First-principles data

r2SCAN predicts that AgNi₈In₃ (R3m, No. 160) has a DOS within ~0.4 eV of EF of 1.039 states/eV per atom. r2SCAN gives Zr3Hf2TiGe2P (Ama2) a DOS within ~0.4 eV of EF of 0.398 states/eV per atom and a relative energy taking the Amm2 atomic ordering with 67% unlike-species pairs as zero of 3.591 meV per atom. PBEsol predicts that La₅ZnPb₃ (P6₃/mcm, No. 193) (+1.6% isotropic strain within the (0001) plane) has a DOS within ~0.4 eV of EF of 1.137 states/eV per atom, a total energy per atom referenced to zero strain of 5.734 meV per atom and an avg. in-plane stress (+ = tension) of 1.880 GPa. HSE06+D3(BJ) predicts that HfTaTeSSe₂ (C2/m, No. 12) has a DOS within ~0.4 eV of EF of 0.282 states/eV per atom. r2SCAN gives Zr2Cr2CN3 (Imm2) (spins alternating (001) planes) a DOS within ~0.4 eV of EF of 0.369 states/eV per atom and a largest single-site spin moment (m_max) of 1.591 μB. PBEsol predicts that Ag₂CuSnTe₄ (Ama2, No. 40) has a DOS within ~0.4 eV of EF of 0.433 states/eV per atom and a configurational energy (I-42m ordering taken as zero) of -1.053 meV per atom. HSE06 gives americium phosphide (R-3m, No. 166) (remark: not the ground state) a DOS within ~0.4 eV of EF of 0.757 states/eV per atom and a largest single-site spin moment (m_max) of 6.023 μB. r2SCAN predicts that Ti₃TaAl₂N₂ (P-3m1, No. 164) (-1% uniaxial strain parallel to [11-20]) has a DOS within ~0.4 eV of EF of 0.364 states/eV per atom, a total energy per atom referenced to zero strain of 1.343 meV per atom and a stress along the uniaxial loading direction (positive for tension) of -3.116 GPa. PBEsol gives Co2Cu4Al5In3 (C2) a DOS within ~0.4 eV of EF of 0.355 states/eV per atom. PBEsol gives In₃TiCu₂O₆ (C2/m, No. 12) a DOS within ~0.4 eV of EF of 0.278 states/eV per atom. r2SCAN gives AgMnTiS₄ (Imma, No. 74) (-1.5% isotropic strain within the (001) plane) a DOS within ~0.4 eV of EF of 0.206 states/eV per atom, a largest single-site spin moment (m_max) of 3.791 μB, a total energy per atom referenced to zero strain of 1.944 meV per atom and an avg. in-plane stress (+ = tension) of -1.147 GPa. LDA gives CdI2-type iron(II) bromide (parallel spins) a DOS within ~0.4 eV of EF of 0.927 states/eV per atom, a DOS spin polarization near EF of -93.39 % and a largest single-site spin moment (m_max) of 3.375 μB. As measured, FeBr2 (CdI2 type, P-3m1) has an ordered moment of 4.4 μB (for Fe, extrapolated to 0 K). WC gives ZrTa₂Fe₃ (P4/mmm, No. 123) (ferromagnetic order) a DOS within ~0.4 eV of EF of 0.820 states/eV per atom, a DOS spin polarization near EF of 46.38 % and a largest single-site spin moment (m_max) of 0.956 μB. r2SCAN gives NpSi3 (P4/mmm) a DOS within ~0.4 eV of EF of 0.676 states/eV per atom and a largest single-site spin moment (m_max) of 3.043 μB. BEEF-vdW predicts that CaCu₃Si₂ (P6₃/mmc, No. 194) has a DOS within ~0.4 eV of EF of 0.345 states/eV per atom. PBEsol predicts that PtPd₂Cu₉ (P4/mmm, No. 123) (-3% uniaxial strain parallel to [100]) has a DOS within ~0.4 eV of EF of 0.422 states/eV per atom, a total energy per atom referenced to zero strain of 3.069 meV per atom and a stress along the uniaxial loading direction (positive for tension) of -2.366 GPa. HSE06 gives indium antimonide (Cmcm, No. 63) (+0.5% isotropic strain within the (010) plane) a DOS within ~0.4 eV of EF of 0.327 states/eV per atom. PBEsol gives Mo₂W₂PdPt₇ (Pmm2, No. 25) (+1.5% biaxial (001) strain at constant perpendicular cell length) a DOS within ~0.4 eV of EF of 0.575 states/eV per atom, a total energy per atom referenced to zero strain of 14.59 meV per atom and an avg. in-plane stress (+ = tension) of 10.16 GPa. r2SCAN predicts that Ti₇P₃ (P6₃mc, No. 186) has a DOS within ~0.4 eV of EF of 0.869 states/eV per atom. PBEsol predicts that TaWMo2Co12 (P-6m2) (+2% biaxial strain in the (0001) plane) has a DOS within ~0.4 eV of EF of 0.919 states/eV per atom, a DOS spin polarization near EF of -6.18 %, a largest single-site spin moment (m_max) of 0.284 μB, a total energy per atom referenced to zero strain of 15.18 meV per atom and an avg. in-plane stress (+ = tension) of 10.63 GPa. LDA predicts that Ta₂NbIr₃Ga₃ (Amm2, No. 38) (Amm2 ordering, 0% unlike pairs) has a DOS within ~0.4 eV of EF of 0.385 states/eV per atom. PBEsol gives Mn₈Co₁₀NiPd (I4/mmm, No. 139) (pressurized to 5 GPa) a DOS within ~0.4 eV of EF of 1.131 states/eV per atom, a DOS spin polarization near EF of 26.80 % and a largest single-site spin moment (m_max) of 2.654 μB. r²SCAN+D3(BJ) predicts that ordered Hf₁.₅Zr₀.₅O (C2/m, No. 12) has a DOS within ~0.4 eV of EF of 0.352 states/eV per atom. r²SCAN+rVV10 gives CrCoPt₆ (P4mm, No. 99) (+2% biaxial (001) strain at constant perpendicular cell length) a DOS within ~0.4 eV of EF of 1.022 states/eV per atom and a largest single-site spin moment (m_max) of 3.339 μB.